DFT results

Formula	Symmetry	Theory	Result
tetragonal CoNiZn$_{2}$	#139	DFT (r2SCAN)	ω$_{p}$ 3.87 eV; square root of the mean-square Fermi velocity 4.18 ×10⁵ m/s; ρλ 15.1 ×10⁻¹⁶ Ω m²; lowest plasma frequency ω$_{p}$ 3.37 eV; max. plasma freq. 4.09 eV; resistivity scaling figure of merit ρλ for the best axis 13.3 ×10⁻¹⁶ Ω m²
Sr2PdZn3Ga4	P-4m2	DFT (r2SCAN)	ω$_{p}$ 5.40 eV; square root of the mean-square Fermi velocity 7.10 ×10⁵ m/s; ρλ 12.9 ×10⁻¹⁶ Ω m²; lowest plasma frequency ω$_{p}$ 3.95 eV; max. plasma freq. 6.00 eV; resistivity scaling figure of merit ρλ for the best axis 10.2 ×10⁻¹⁶ Ω m²
tetragonal La$_{2}$Au$_{4}$Al$_{3}$Si	#115	DFT (r2SCAN)	ω$_{p}$ 4.77 eV; square root of the mean-square Fermi velocity 5.91 ×10⁵ m/s; ρλ 13.8 ×10⁻¹⁶ Ω m²; lowest plasma frequency ω$_{p}$ 3.33 eV; max. plasma freq. 5.35 eV; resistivity scaling figure of merit ρλ for the best axis 11.3 ×10⁻¹⁶ Ω m²
Hf4C2SbTe	P-6m2	DFT (r2SCAN)	ω$_{p}$ 3.80 eV; square root of the mean-square Fermi velocity 5.68 ×10⁵ m/s; ρλ 20.9 ×10⁻¹⁶ Ω m²; lowest plasma frequency ω$_{p}$ 2.66 eV; max. plasma freq. 4.25 eV; resistivity scaling figure of merit ρλ for the best axis 16.2 ×10⁻¹⁶ Ω m²
tetragonal GaOsO$_{4}$	#109	DFT (r2SCAN)	ω$_{p}$ 0.23 eV; square root of the mean-square Fermi velocity 1.09 ×10⁵ m/s; lowest plasma frequency ω$_{p}$ 0.21 eV; max. plasma freq. 0.24 eV
Sr5AgAu2	I4/mcm	DFT (r2SCAN)	ω$_{p}$ 2.32 eV; square root of the mean-square Fermi velocity 3.40 ×10⁵ m/s; ρλ 33.8 ×10⁻¹⁶ Ω m²; lowest plasma frequency ω$_{p}$ 2.06 eV; max. plasma freq. 2.43 eV; resistivity scaling figure of merit ρλ for the best axis 31.1 ×10⁻¹⁶ Ω m²
orthorhombic ZrIrSi	#62	DFT (r2SCAN)	ω$_{p}$ 2.88 eV; square root of the mean-square Fermi velocity 3.02 ×10⁵ m/s; ρλ 18.8 ×10⁻¹⁶ Ω m²; lowest plasma frequency ω$_{p}$ 2.38 eV; max. plasma freq. 3.32 eV; resistivity scaling figure of merit ρλ for the best axis 15.3 ×10⁻¹⁶ Ω m²
tetragonal Sc$_{3}$MgGa$_{2}$	#123	DFT (r2SCAN)	ω$_{p}$ 2.72 eV; square root of the mean-square Fermi velocity 3.16 ×10⁵ m/s; ρλ 22.7 ×10⁻¹⁶ Ω m²; lowest plasma frequency ω$_{p}$ 2.13 eV; max. plasma freq. 2.97 eV; resistivity scaling figure of merit ρλ for the best axis 18.6 ×10⁻¹⁶ Ω m²
tetragonal Sr$_{2}$Pt$_{4}$ZnAl$_{3}$	#115	DFT (r2SCAN)	ω$_{p}$ 4.83 eV; square root of the mean-square Fermi velocity 6.77 ×10⁵ m/s; ρλ 14.7 ×10⁻¹⁶ Ω m²; lowest plasma frequency ω$_{p}$ 3.56 eV; max. plasma freq. 5.35 eV; resistivity scaling figure of merit ρλ for the best axis 11.8 ×10⁻¹⁶ Ω m²
orthorhombic TiRuSn	#62	DFT (r2SCAN)	ω$_{p}$ 3.10 eV; square root of the mean-square Fermi velocity 3.83 ×10⁵ m/s; ρλ 20.4 ×10⁻¹⁶ Ω m²; lowest plasma frequency ω$_{p}$ 2.47 eV; max. plasma freq. 3.85 eV; resistivity scaling figure of merit ρλ for the best axis 13.4 ×10⁻¹⁶ Ω m²
MgTi5N6	C2/m	DFT (r2SCAN)	ω$_{p}$ 4.91 eV; square root of the mean-square Fermi velocity 5.10 ×10⁵ m/s; ρλ 11.2 ×10⁻¹⁶ Ω m²; lowest plasma frequency ω$_{p}$ 3.92 eV; max. plasma freq. 5.73 eV; resistivity scaling figure of merit ρλ for the best axis 8.47 ×10⁻¹⁶ Ω m²
trigonal Sr$_{3}$Ni$_{2}$Cu$_{2}$As$_{4}$	#164	DFT (r2SCAN)	ω$_{p}$ 2.89 eV; square root of the mean-square Fermi velocity 4.36 ×10⁵ m/s; ρλ 27.5 ×10⁻¹⁶ Ω m²; lowest plasma frequency ω$_{p}$ 0.20 eV; max. plasma freq. 3.54 eV; resistivity scaling figure of merit ρλ for the best axis 18.4 ×10⁻¹⁶ Ω m²